Computed values

La8Ge5S [I-4]; r2SCAN meta-GGA (remark: the magnetic order is undecided); magnetic moment per atom 0.12 μ_B/atom
HfSiO4 (100) on top of Na2O (111); r2SCAN+rVV10; W_sep 0.828 J m-2; shortest interfacial contact distance 1.88 angstrom; interface dipole (ID) 2.92 eV